Calculated properties

[r2SCAN+U] CuAm2(SO4)2(TeO3)2 (P-1): magnetization M = 0.52 μ_B/atom
[r²SCAN] TiCu9In2 (R-3m, #166): magnetization M = 0.00 μ_B/atom
[r2SCAN+U] MgFeInO4 (Imma): magnetization M = 0.00 μ_B/atom
[r²SCAN] Gd2W2O9 (P21/c): magnetization M = 0.00 μ_B/atom
[r²SCAN] La3Co13B2 (P6/mmm, #191): magnetization M = 0.91 μ_B/atom
[r²SCAN] Sc6InGa2 (Immm, #71): magnetization M = 0.00 μ_B/atom
[r²SCAN] Ca3EuN2I2 (P3m1): magnetization M = 0.88 μ_B/atom
[r2SCAN+U] Ba3NiOs2O9 (P-3m1, #164): magnetization M = 0.00 μ_B/atom
[r²SCAN] ZrMnAl2 (Cmcm, #63): magnetization M = 0.71 μ_B/atom
[r2SCAN+U] Rb3CeAc2O6 (C2/m): magnetization M = 0.08 μ_B/atom
[r²SCAN] Hf4FeN2 (Cmcm, #63): magnetization M = 0.00 μ_B/atom
[r2SCAN+U] La2CoPtO6 (R-3, #148): magnetization M = 0.00 μ_B/atom